{"formula": "HfZrNbVN4", "sg": "P1, triclinic", "xc": "r²SCAN+rVV10", "remark": "doubtful: it includes the strain energy of another functional's geometry", "mixing energy relative to Hf2NbVN4 and Zr2NbVN4 in the Cm structure [meV atom⁻¹]": 0.025}